First-principles data

## TeO3(11-20) [R-3c]/Te(10-10) [P3121] heterojunction
r2SCAN+rVV10 with HSE06 band edges results
valence band lineup (TeO3 measured from Te): -3.57 eV
conduction band lineup (TeO3 measured from Te): -0.839 eV

## LaBi(100) [Fm-3m]/KBr(100) [Fm-3m] stack, lattice match 2
r2SCAN+rVV10 results
shortest interatomic distance across the interface: 3.39 angstrom
interface dipole Δ: 0.830 eV

## magnesium orthogermanate (Mg2GeO4) (#227)
r²SCAN results
shear modulus of elasticity: 109 GPa
Young's modulus: 271 GPa
lab value: shear modulus 110 GPa (spinel, single crystal, 298 K)

## Mg4As2O9 (#165)
r²SCAN results
total magnetic moment per atom: 0.00 Bohr magnetons per atom